First-principles data

Task: estimate the r²SCAN+rVV10 result for a neutral H interstitial in CaGe3S4 (Pm) (32-atom cell) (remark: doubtful: the cells may differ in a second way, such as a distortion that only some of them made, so their differences needn't come from the stated change).
Answer: calculated widest DOS gap near the Fermi level EF 0.502 eV

Q: What does optB88-vdW give for Nb substituting for Zr (site 3 of 3) in Zr3SSe3Te2 (P3m1) (1 in 12)?
A: The DOS near EF (about ±0.4 eV) is 0.333 states/eV per atom.